First-principles data

Within HSE06, GaNb4S8 (F-43m) is found to have a spin moment per Nb atom of 0.10 Bohr magnetons.
Within BLYP, C15 NbCr2 is found to have a spin moment per Nb atom of 0.00 Bohr magnetons and a spin moment per Cr atom of 0.00 Bohr magnetons.
Nb3Au (Pm-3n, no. 223) was studied in revTPSS, where its spin moment per Nb atom equals 0.00 Bohr magnetons.
Within HSE06, Cr3Si-type triniobium aluminide is found to have a spin moment per Nb atom of 0.00 Bohr magnetons.
Within LAK, C15 NbCo2 (Fd-3m, no. 227) is found to have a spin moment per Nb atom of 0.56 Bohr magnetons and a spin moment per Co atom of 2.17 Bohr magnetons.
Within BLYP, niobium iron antimonide half-Heusler is found to have a spin moment per Nb atom of 0.00 Bohr magnetons and a spin moment per Fe atom of 0.00 Bohr magnetons.
NbMn2 (P63/mmc) was studied in revPBE, where its spin moment per Nb atom equals 0.04 Bohr magnetons and its spin moment per Mn atom equals 1.09 Bohr magnetons.
Within vdW-DF3-opt2, NbCo3 (P63mc) is found to have a spin moment per Nb atom of 0.19 Bohr magnetons and a spin moment per Co atom of 1.35 Bohr magnetons.